DFT results

DFT-HSE06 gives an In_Zn center in wurtzite zinc monoxide (P6_3mc, hexagonal) (charge state +1) an on-site force constant of In along the softest direction of 17.6 eV/Å², an on-site IFC of In (intermediate axis) of 20.3 eV/Å² and an on-site force constant of In along the stiffest direction of 20.3 eV/Å².
DFT-PBEsol predicts that an In_Sn center in rutile tin(IV) oxide (charge state -1) has an on-site force constant of In along the softest direction of 12.3 eV/Å², an on-site IFC of In (intermediate axis) of 17.7 eV/Å² and an on-site force constant of In along the stiffest direction of 23.7 eV/Å².